Calculated properties

* SiS (silicon monosulfide) (space group Cmc21, no. 36), atomically thin sheet, 4 layers: r²SCAN (remark: doubtful: the cells may differ in a second way, such as a distortion that only some of them made, so their differences needn't come from the stated change) electron affinity 4.69 eV
* CsAgTeCl6 (space group P312, no. 149), (11-20) surface plane, 6.9 Å film: HISS electron affinity 3.96 eV
* SrPo (strontium polonide) (space group Fm-3m, no. 225), (110) surface plane, 11.9 Å film: r²SCAN electron affinity 2.61 eV
* ordered Cd0.4Zn0.6S0.8Se0.2 (space group Imm2, no. 44), (010) surface plane, 7.9 Å film: HISS electron affinity 3.56 eV
* KAuCl2 (space group C2/m), (100) surface, 12.2 Å film: r²SCAN electron affinity 2.53 eV
* B2NP (space group P-4m2, no. 115), (100) surface plane, 10.1 Å film: BEEF-vdW electron affinity 5.12 eV
* Na4InBr5 (space group I4/m, no. 87), (100) surface plane, 4.8 Å film: r²SCAN electron affinity 2.42 eV
* CaZnP (space group C2/m, no. 12), (001) surface plane, 6.3 Å film: r2SCAN-L electron affinity 1.93 eV